First-principles data

formula & symmetry & system & method & remark & result \\
\hline
an extra Ag atom in amorphous HfSiO4 & - & charge +2, mean over cells' lowest sites & r2SCAN & a learned potential made the glass & net Bader charge of Ag 1.07 e; total spin moment of the cell 1 μB \\
extra Ag atom in amorphous sp²-bonded BN & - & charge -1, mean over cells' lowest sites & r2SCAN & the glass is a bond-switching model; the guest binds to a flaw of the glass in some cells; charge or spin leaves the guest in some cells & net Bader charge of Ag 0.40 e; total spin moment of the cell 0.0 μB \\
RuTi & Pm$\bar{3}$m, #221 & vacancy-assisted Ag migration, on Ru's site, paired with a vacancy of Ru & r2SCAN & - & silver Bader net charge in the minimum-energy state -1.00 e; μ(Ag) in the lowest-energy state 0 μB; defect-induced volume change upon relaxation, lowest-energy state 0.5 Å^3; d$_{min}$(Ag-Ti) in the lowest-energy configuration 2.69 Å; d$_{min}$(Ag-Ru) in the lowest-energy configuration 3.04 Å \\